First-principles data

Crystal; System; Method; Remark; Final-state (screening) part of the Al 2p3/2 shift (relative to the substrate's own line) [eV]
F/AlN(0001) at θ = 0.75 F per surface Al; "surface Al atom (bonded to 3 N, and to Cl of the adsorbate; 1.7 Å below the adsorbate-free surface's top heavy atom; one of 2 alike) beside intact adsorbed ZrCl4, adsorbate coverage of 1.00 per nm²"; r2SCAN ΔSCF on r2SCAN+rVV10 geometries; "its lab check passed, but had no case like this; the slab has an unscreened polarization field; a bond of the surface opens"; 0.07